Calculated properties

* β-VTeO4 (P21/c): r2SCAN meta-GGA bulk modulus 37 GPa
* Fe2IrSi (F-43m): r2SCAN meta-GGA bulk modulus 235 GPa